## Hf1 Se3 Sn1 (Pnma, orthorhombic)
r2SCAN+rVV10 and r2SCAN results
Frohlich constant for electrons: 1.75
electron polaron binding energy: 34 meV
electron polaron mass: 1.1 m_e
hole Fröhlich coupling constant: 1.32
hole polaron binding energy: 26 meV
hole polaron effective mass: 0.72 m_e

## BaMgSiO4 (P63), holes
HSE06 + spin-orbit coupling results
remark: The holes are so heavy that they may hop rather than move in bands, which the calculation assumes
thermopower at 900 K for a doping level of 1e+18 cm⁻³: 878 μV/K
thermopower at 900 K for a doping level of 1e+19 cm⁻³: 679 μV/K
thermopower at 900 K for a doping level of 1e+20 cm⁻³: 481 μV/K
thermopower at 900 K for a doping level of 1e+21 cm⁻³: 284 μV/K